Task: estimate the r2SCAN result for Zr4TiAl3 [Pmma, #51].
Answer: n(Zr 4d) per atom summed over filled states 3.2, occupied Zr 4d band centre relative to EF -1.63 eV, n(Ti 3d) per atom summed over filled states 2.8, occupied Ti 3d band centre relative to EF -1.09 eV, n(Al 3p) per atom summed over filled states 2.3 and occupied Al 3p band centre relative to EF -2.42 eV

Q: What does r2SCAN+rVV10 give for Tl3RhPa2Se6 [C2/m]?
A: The n(Pa 5f) per atom summed over filled states is 1.7, the occupied Pa 5f band centre relative to EF is -1.63 eV, the n(Se 4p) per atom summed over filled states is 4.3 and the occupied Se 4p band centre relative to EF is -3.44 eV.

Task: estimate the r2SCAN result for zinc oxide (ZnO) [P3m1, #156].
Answer: K/μ 3.62, longitudinal speed of sound 5.99 km s⁻¹, transverse sound velocity 2.69 km s⁻¹, vm 3.03 km s⁻¹, Debye temperature θD 397 K and minimum lattice thermal conductivity κ_min 1.2 W m-1 K-1
In the lab, ZnO (P63mc) shows a longitudinal speed of sound of 6.37 km/s (303 K). In the lab, ZnO (wurtzite, P63mc) shows a Debye temperature of 415.8 K (single crystal, 293 K, from elastic constants, ultrasonic pulse). In the lab, ZnO (zincite, P63mc) shows a transverse speed of sound of 2.803 km/s (polycrystal, 298 K, 99% dense, ultrasonic interferometry).

Q: What does r2SCAN+rVV10 shifted to the HSE06 gap give for C18H10Cl8CuF4N2S2 [P-1]?
A: The long-wavelength refractive index is 1.77, the ε_inf is 3.13, the RI at 589 nm is 1.81, the birefringence in the long-wavelength limit is 0.147, the birefringence Δn at 589 nm is 0.159 and the reciprocal dispersive power is 27.